Calculated properties

When the mean spectrum of 8 random O atoms in reduced-density amorphous InGaZnO4 (ρ = 4.75 g cm⁻³) (defect-free, quenched sample 2, 1 eV broadening, energy scale calibrated to ZnO's measured peak) is calculated with LAK with a full core hole on r2SCAN geometries (remark: not checked against measurements; a learned potential made the glass), the σ_peak of the O K-edge absorption (single peak) is 0.94 Mb.